Computed values

With binary-encounter-Bethe (BEB) theory on G0W0 levels//ωB97X-D3(BJ), we obtain for gaseous InCl3(AsH3) (name: (arsine)trichloroindium) (remark: not checked against measurements) an electron energy at the peak of the ionization cross section of 68 eV. With transition-state theory with Eckart tunneling on ωB97M-V//ωB97X-D3(BJ), we obtain for the gas-phase reaction Mo(N(CH3)2)4 + cyclo[OSiH2OSiH2] → Mo(OSiH2OSiH2N(CH3)2)(N(CH3)2)3 (second reactant: a molecular model of a siloxane ring of two Si; surface modeled: silica) (remark: not checked against measurements; part of the path wasn't followed, so the barrier may be higher; overstated, as the saddle lies below the reactants) a log10 of the reaction probability per collision (100 °C, high-pressure limit) of 0.0, a log10 of the reaction probability per collision (200 °C, high-pressure limit) of -0.1, a log10 of the reaction probability per collision (300 °C, high-pressure limit) of -0.6 and a log10 of the reaction probability per collision (400 °C, high-pressure limit) of -1.3.